Compound; Space group; Case; Theory; Ionization potential [eV]
chalcopyrite GaAlAs2(110) surface; -; thickness t = 6.0 Å; HISS+SOC; 5.88
Ag1 Bi1 F4(101) surface; P4/mmm, no. 123; thickness t = 6.5 Å; r2SCAN; 6.30